When the Nb$_\text{Ta}^{0}$ defect in TaNbS$_{2}$F$_{4}$ (P4/mmm, tetragonal) (32-atom supercell) is calculated with PBEsol, the mean outward shift of the defect site's first shell of neighbours is 0.025 Å and the largest shift of a host atom is 0.030 Å.

When the Ag$_\text{Pt}$ defect in Fe$_{6}$PtPd (P4/mmm, tetragonal) (1/4 substitution) is calculated with PBE, the density of states within about 0.4 eV of the Fermi level is 1.072 states/eV per atom, the spin polarisation near the Fermi level is -61.87 %, the net spin moment of the cell is 67.32 μB and the largest spin moment on one atom is 2.721 μB.

We ran PBEsol on the (100) surface of cotunnite-type barium hydride (9.9 Å thick) and found that its computed band gap is 2.5 eV.

We ran PBEsol on the V$_\text{Cd}^{0}$ defect in a sheet of CdBiO$_{2}$Cl (relative to the pure elements, supercell of 20 atoms) and found that its formation energy is 4.0 eV.

We ran TPSS on the V$_\text{Sn}^{0}$ defect (next to 1 Ge and 3 Sn) in ordered Sn$_{0.5}$Ge$_{0.25}$Si$_{0.25}$ (P3m1, trigonal) (32-atom supercell) and found that its density of states within about 0.4 eV of the Fermi level is 0.262 states/eV per atom.

When a free-standing 2D crystal of HfSTe (P3m1, trigonal) (3 monolayers) is calculated with LDA, the density of states within about 0.2 eV of the Fermi level is 0.241 states/eV per atom.

We ran PW91 on the (11$\bar{2}$0) surface of Si$_{5}$C (P3m1, trigonal) (3.6 Å thick) (remark: doubtful: it includes the strain energy of another functional's geometry) and found that its surface energy is 0.7 J/m².

When Ta$_{2}$Mo$_{2}$C$_{3}$ (Cm, monoclinic) is calculated with PBEsol, the computed band gap is 0.0 eV.